DFT results

Formula; Symmetry; Case; Functional; Remark; Result
ZrMo3S8 (zirconium molybdenum sulfide); Imm2; under biaxial strain of +2% in the (010) plane, other dimensions fixed; rev-vdW-DF2; doubtful: the average over energy may be far from the value at the Fermi level itself, and can even change the other way; DOS within ~0.4 eV of EF 0.323 states/eV per atom
Nb2MoReSe8 (niobium molybdenum rhenium selenide); P3m1; (0001) biaxial strain, ε = -2%; HSE06 hybrid DFT; -; DOS within ~0.4 eV of EF 0.446 states/eV per atom
Mn3Co4Al intermetallic; Fmmm; -; GGA-PBEsol; -; "DOS within ~0.4 eV of EF 0.685 states/eV per atom; spin polarisation of the electronic states near the Fermi level 76.79 %; maximum local spin moment 2.797 Bohr magnetons"
Nb6Cr5Ni intermetallic; Immm; uniaxial strain ∥ [001]: -1.2%; HSE06 hybrid DFT; -; "DOS within ~0.4 eV of EF 0.625 states/eV per atom; energy relative to the unstrained structure 1.049 meV per atom; σ (uniaxial, tension positive) -1.610 GPa"
palladium diselenide; Pa-3; pressurized to 6 GPa; SG4; -; DOS within ~0.4 eV of EF 0.538 states/eV per atom
ScV2B6 (scandium vanadium boride); P6/mmm; P6/mmm ordering, 42% unlike pairs; r2SCAN meta-GGA; -; "DOS within ~0.4 eV of EF 0.290 states/eV per atom; energy measured from that of the P6/mmm ordering with an unlike-pair fraction of 50% -17.71 meV per atom"
WMo2TaO8 (tungsten molybdenum tantalum oxide); P2/m; [100], [001] shear strain component = +3.38%; r2SCAN meta-GGA; -; "DOS within ~0.4 eV of EF 0.420 states/eV per atom; energy relative to the unstrained structure 12.59 meV per atom; shear stress 10.65 GPa"
Te3As4; R-3m; uniaxial strain ∥ [0001]: -3%; BEEF-vdW; doubtful: the k-mesh, or the interpolation on it, may be too coarse; DOS within ~0.4 eV of EF 0.193 states/eV per atom
silicon ditelluride; Pa-3; uniaxial strain ∥ [111]: +0.8%; HISS; -; DOS within ~0.4 eV of EF 0.438 states/eV per atom
indium antimonide; Cmcm; under biaxial strain of +2% in the (100) plane, other dimensions fixed; HSE06 hybrid DFT; -; DOS within ~0.4 eV of EF 0.336 states/eV per atom
Cu4AsN7; R3; -; r2SCAN meta-GGA; -; DOS within ~0.4 eV of EF 0.267 states/eV per atom
NiAg8In5 intermetallic; Amm2; (001) biaxial strain, ε = -1%; GGA-PBEsol; -; "DOS within ~0.4 eV of EF 0.329 states/eV per atom; energy relative to the unstrained structure 1.547 meV per atom; mean in-plane stress (negative in compression) -1.464 GPa"